When Br loss from MoBr2* to give MoBr* and Br* on the Si-terminated (112) facet of tetragonal-phase MoSi2 already carrying 12.1 O adatoms per nm² (1.24 nm² cell) is calculated with RPBE//rev-vdW-DF2 (remark: this method puts whole depositions too far uphill; the surface itself rearranges; a bond is so stretched that an adsorbate may be little more than its pieces; the layer rearranges into a higher form than its reference, and a lower one may exist; the layer has a lower arrangement that the search missed; may include a further rebuilding of the surface), the energy of reaction with all species adsorbed separately is -0.77 eV.

We ran DFT (PBEsol) on Au on Mo's site at the ⟨100⟩ edge dislocation in Mo (Im-3m) (Burgers vector ⟨100⟩, line along ⟨011⟩, glide plane (011), one defect per 8.9 Å of line) and found that its distance between Au and its closest neighboring atom in the bulk is 2.78 Å and its Löwdin atomic charge on Au (bulk) is 0.58 e.